crystal	symmetry	system	method	remark	work function [eV]	experiment
Pt	Fm$\bar{3}$m, #225	(4 6 5) facet, stepped surface with (111) terraces, unreconstructed	PBEsol	not checked against measurements	5.72	Pt (Fm-3m): work function 5.32 eV (effective work function)